Calculated properties

| formula | symmetry | theory | calculated VBM–CBM gap [eV] | experiment |
|---|---|---|---|---|
| GeV₂S₇ | #1 | r2SCAN+rVV10 | 0.17 | - |
| AlPO₄ | #12 | r²SCAN | 6.00 | AlPO4 (phase not stated): optical gap = 8.1 eV |
| Mg4Ni2RuO8 | Pmmn | r2SCAN+U | 0.22 | - |
| Co₂GeS₄ | #82 | HSE06 | 1.99 | - |